DFT results

Within r²SCAN, an O atom (bonded to 1 In, 1 Ga and 1 Zn; to 1 In, 1 Ga and 2 Zn without the defect; 2.74 Å from the defect) at an O vacancy holding one H (charge +1; as H on metal; the missing O was bonded to 3 In and 1 Zn; nearest metals In at 1.8 Å, In at 2.5 Å, In at 2.8 Å, In at 2.9 Å and Zn at 3.0 Å) in low-density amorphous structure of InGaZnO4 at 5.53 grams per cubic centimetre (remark: such values missed their lab check; a learned potential made the glass; the sign means little, as η is near 1) is found to have an oxygen-17 quadrupolar coupling C_Q of 4.33 MHz and a quadrupole asymmetry parameter η of 0.92.
Within ωB97M-V//r2SCAN+rVV10, AlEt3 adsorbed on amorphous Al2O3 with 7.2 OH per nm² (coverage 0.90 × 10¹⁴ cm⁻², molecular state) (remark: not checked against measurements; one small patch, and a learned potential made the glass; counts from the monomer, though the vapour can be largely dimers; the surface is metastable, as it has a lower form) is found to have an adsorption energy (negative if bound) of -2.03 eV.
The ligand transfer O* + COCl2 → O-COCl* + Cl*, which hands Cl to a top Hf atom (originally bonded to 5 O) on amorphous HfO2 with an unpassivated surface (1.19 nm² surface cell) was studied in ωB97M-V//r2SCAN+rVV10 (remark: not checked against measurements; one patch of a glass that a learned potential made), where its E_ads before reaction (negative = bound) equals -1.15 eV, its reaction energy from the separated reactants to the product equals -3.38 eV and its E_rxn at the lowest-energy site found, separated reactants → product equals -3.97 eV.
the gas-phase dissociation FeH2(CO)⁻ → FeH(CO) + H⁻ was studied in ωB97M-V//ωB97X-D3(BJ) (remark: not checked against measurements), where its fragmentation energy at 0 K equals 2.83 eV.
Mn substituting for Al at the Σ3 (112)[1-10] symmetric tilt grain boundary in CsCl-type RuAl (2.29 solutes per nm² of boundary) was studied in r²SCAN, where its closest Mn-Ru approach equals 2.55 Å, its closest Mn-Al approach equals 2.99 Å, its net Bader charge of the Mn solute atom equals 0.68 e and its change in grain boundary normal expansion with respect to the clean boundary equals 0.01 Å.
Within r2SCAN molecular dynamics, a primary knock-on magnesium atom in MgO (Fm-3m) (184-atom simulation box at 0 K, one trajectory at recoil energy 61.6 eV, 6 bonded O neighbours, knock-on along [0.39 -0.47 -1] at 32° to the direction towards one of them, O atom 1.8 Å forward along the recoil axis and 1.1 Å off it) is found to have an E_kin of the PKA at 3.05 fs of 58.01 eV, an E_kin of the PKA at 4.6 fs of 51.99 eV, an E_kin of the PKA at 6.75 fs of 42.44 eV, an E_kin of the PKA at 10.37 fs of 35.45 eV, an E_kin of the PKA at 15.11 fs of 15.10 eV and an E_kin of the PKA at 22.88 fs of 6.08 eV.
Within r2SCAN + T-matrix and Boltzmann transport, a substitutional zinc atom (Zn(Si)) in Si-I (neutral defect with 2 unpaired electrons) (remark: this method missed its lab check; leaves out scattering by the defect's spin or reorientation; rough, as its electronic state depends on the k-points; sensitive to a small gap between the defect's levels) is found to have a 300 K lattice thermal conductivity at a defect density of 1E17 cm-3 of 164 W/m·K, a lattice thermal conductivity at room temperature for a defect concentration of 1 × 10¹⁸ cm⁻³ of 158 W/m·K, a κph (T = 300 K, n_def = 1 × 10¹⁹ cm⁻³) of 130 W/m·K and a lattice thermal conductivity at room temperature for a defect concentration of 1 × 10²⁰ cm⁻³ of 70.2 W/m·K.
Nitrogen on the silicon site (N(Si)) in β-Si3N4 (P6_3/m) (charge +2, spin 1/2, about Cs symmetry, nucleus: Si with 4 N at 1.73 to 1.75 Å, 3.35 Å from the atom with the most spin, mean of 2 alike) was studied in DD-PBE0 on HSE06 geometries (remark: the isotropic part lacks core polarization), where its ²⁹Si Fermi contact term equals 2.54 MHz and its anisotropic HF interaction constant b for ²⁹Si (defined by A∥ = a + 2b) equals -0.59 MHz.
An In atom (bonded to 6 O; 3.90 Å from the defect) at interstitial H (charge -1; as H on metal; nearest metals In at 1.7 Å, In at 2.1 Å, In at 3.1 Å, Ga at 3.2 Å and Ga at 3.4 Å) in amorphous mixed oxide of indium, gallium and zinc in the atomic proportions 4:1:1 was studied in r²SCAN (remark: not checked against measurements; a learned potential made the glass; usually not the lowest form at this charge; without the cell's charged background, about 0.2 eV higher per unit of positive charge; with the core hole its sign may differ), where its initial-state In 1s core-level shift (CLS) from the mean In binding energy in the defect-free film equals -0.14 eV and its initial-state chemical shift of the In 1s XPS binding energy from the same atom's defect-free value equals -0.10 eV.
Within GGA-PBEsol, monoclinic Hf0.5Zr0.5O2 (P21/c) with 3.12% of its metal sites occupied by Ge and 3.12% of its O sites empty, the vacancies being uncompensated (zero pressure, one Zr16Hf15GeO62 SQS) (remark: not checked against measurements) is found to have a shortest cell edge in the pseudocubic setting of 5.115 Å, an intermediate pseudo-cubic cell parameter of 5.179 Å and a length of the longest pseudocubic cell edge of 5.301 Å.
Within transition-state theory on r2SCAN+rVV10, the reaction MoOCl4 → MoOCl3* + Cl* at a full inhibitor layer of butanal (bound by butanal → C4H7O* + ½ H2; 5.9 per nm²) on bare (110) face of molybdenum (at a gas pressure of 10 Pa, in a 1.54 nm² simulation cell) (remark: not checked against measurements; an unconfirmed saddle; each molecule is taken to wait as the bound ion; the adsorbed precursor is ionized, so this holds only at about one per cell; the inhibitors move aside, over an unknown barrier; with estimated vibrations) is found to have a log10 of the pre-exponential factor for the reaction from the adsorbed state in s⁻¹ at 400 °C of 12.2 and a log10 of the rate constant from the adsorbed state in s⁻¹ at 400 °C of -2.6.
Within transition-state theory on HSE06-D3(BJ)//r2SCAN+rVV10, the reaction MoOF4 → MoOF3* + F* at a full inhibitor layer of bis(dimethylamino)dimethylsilane (bound by SiMe2(NMe2)2 + H* → SiC4H12N* + C2H7N; 2.1 per nm²), less one molecule per cell, on amorphous SiO2 with 4.1 OH per nm² (1.45 nm² cell, gas at 10 Pa) (remark: not checked against measurements; one patch of a glass that a learned potential made; the product can fall back, so it assumes a further step that takes 1 s; the reference layer relaxed to a lower form; the slab has a lower form; with estimated vibrations) is found to have a log10 of the net rate per site in s⁻¹ at 250 °C, ignoring competing reactions of -10.7, a log10 of the net rate per site in s⁻¹ at 400 °C, ignoring competing reactions of -8.5 and a log10 of the net rate per site in s⁻¹ at 550 °C, ignoring competing reactions of -8.2.
Within r2SCAN with HSE06 band edges, an iridium-on-aluminum substitution (Ir(Al)) in zinc-blende AlAs (F-43m) (chemical potentials referenced to the elemental phases) (remark: not checked against measurements) is found to have a defect formation energy E^f for a mid-gap Fermi level of 2.91 eV and a defect charge state q (EF at midgap) of 0.00 e.
Within rev-vdW-DF2, O2 adsorbed on Ru(0001) precovered with 1.3 (EtCp) per nm² (1.59 nm² cell) (remark: an adsorbed state may be short-lived; only a state on top of the layer, and a chemisorbed one may have been missed) is found to have an adsorbate net charge from Bader charge analysis of -0.19 e, an adsorption-induced work function change of 0.38 eV and an upper end of the adsorbate's harmonic vibrational spectrum of 1363 cm⁻¹.
An O atom (bonded to 2 In and 1 Ga; 3.82 Å from the defect) at interstitial H (charge -1; as a hydroxyl; nearest metals Zn at 2.3 Å, Zn at 2.5 Å, In at 2.6 Å, In at 2.6 Å and In at 2.9 Å) in amorphous In-Ga-Zn oxide (In:Ga:Zn = 3:1:2) was studied in r²SCAN (remark: not checked against measurements; a learned potential made the glass; it may ionize in a larger cell; metals trap two of the electrons, and in HSE06 such forms are almost never as stable as charge +1; without the cell's charged background, about 0.2 eV higher per unit of positive charge; with the core hole its sign may differ), where its initial-state O 1s core-level shift (CLS) from the mean O binding energy in the defect-free film equals 0.00 eV and its initial-state chemical shift of the O 1s XPS binding energy from the same atom's defect-free value equals 0.11 eV.
CaZnSn (P6_3/mmc) (r2SCAN lattice parameters and atomic positions) was studied in r²SCAN, where its specific Sharvin conductance, (0001) plane equals 0.0324 ×10¹⁵ S/m², its specific Sharvin conductance, (10-10) plane equals 0.0705 ×10¹⁵ S/m², its specific Sharvin conductance, (11-20) plane equals 0.0722 ×10¹⁵ S/m² and its specific Sharvin conductance, (10-11) plane equals 0.0660 ×10¹⁵ S/m².
Within GGA-PBEsol, Ti-site co-substituted SrTiO3 perovskite (1 Al + 1 Nb, 8-f.u. cell) (most stable configuration found, fully relaxed, Pm symmetry, pseudocubic a ≤ b ≤ c, clamped single-domain values at 0 K) (remark: the same calculation in r2SCAN+rVV10 missed its lab check; a very soft mode makes the permittivity uncertain along one axis; functionals disagree over twofold along one direction; the cell is polar, so this may be a frozen ferroelectric's response; omits the quantum motion that keeps real SrTiO3 non-polar) is found to have a directionally averaged static relative permittivity εr of 233, a zero-frequency relative permittivity along a of 110, a static relative permittivity along the b axis of 111 and a static dielectric constant along c of 479.
Ti(CH3)2Cp adsorbed on Si-terminated C49-TiSi2(021) (axes a < c < b) was studied in rev-vdW-DF2 (remark: this method missed its lab check), where its formation energy relative to Ti(s), CH4(g) and H2(g) equals 4.91 eV.
A free-standing 0.47 nm diameter [2-1-10] nanowire of Pd2Si (P-62m) (8 atoms per repeat, as Pd5Si3) was studied in PBEsol on rescaled r2SCAN geometries (remark: not checked against measurements; partly reconstructed from the ideal cut), where its formation energy per atom relative to the bulk compound at 0 K (chemical potential of excess atoms taken from silicon in the diamond structure) equals 1.417 eV atom⁻¹ and its nominal-area surface energy γ (0 K, excess atoms at the chemical potential of bulk Si in the diamond structure) equals 1.92 J/m^2.
Al/Ni-terminated NiAl(110) with one Ni atom 4.2 Å below the surface replaced by Ta was studied in BEEF-vdW on rescaled rev-vdW-DF2 geometries (remark: the same calculation in rev-vdW-DF2 missed its lab check on pure metals), where its substitution energy ΔE_sub (Ta source: solid Ta, Ni sink: bulk ferromagnetic Ni) equals 2.53 eV.
Within rev-vdW-DF2, one Pt atom replacing one Si atom 4.4 Å under the Si-terminated (112) face of MoSi2 in its tetragonal form is found to have a height of the platinum atom over the uppermost atoms of the pristine surface of -4.21 Å, a Pt displacement from the ideal lattice site of 0.19 Å, a shortest Pt–Si distance of 2.51 Å, a shortest Pt–Mo distance of 2.67 Å, a Bader charge of the platinum atom of -1.15 e and a maximum displacement of the host atoms of 0.22 Å.
Within HISS, H interstitial near the amorphous SiO2/amorphous InGaZnO4 interface (within amorphous InGaZnO4, 3.5 Å off interface 1, attached to 1 O in charge state q = +1, to 1 Ga in charge state q = -1) (remark: one site in one model; shallow levels aren't counted) is found to have a thermodynamically stable charge state for all Fermi levels in the gap of amorphous InGaZnO4 of 1 e.
The reaction [S]* + Ru(tmm)(CO)3 → [S]Ru(tmm)(CO)2* + CO (Ru(tmm)(CO)3 = tricarbonyl(trimethylenemethane)ruthenium) at a full inhibitor layer of butanethiol (bound by BuSH → C4H9* + S* + ½ H2; 2.7 per nm²) on bare (110) face of tungsten (at a gas pressure of 10 Pa, in a 1.48 nm² simulation cell) was studied in transition-state theory on rev-vdW-DF2//r2SCAN+rVV10 (remark: not checked against measurements; from a constrained structure, not a true saddle; with estimated vibrations), where its log10 of the rate constant from the adsorbed state in s⁻¹ at 250 °C equals 0.9.
CCHCHCCO adsorbed on the Rh(211) surface was studied in rev-vdW-DF2, where its nearest-neighbour C_ads–Rh_surf distance equals 1.99 Å, its maximum C–C bond distance in the adsorbate equals 1.48 Å, its d(C–H) in the adsorbate equals 1.10 Å and its d(C–O) in the adsorbate equals 1.22 Å.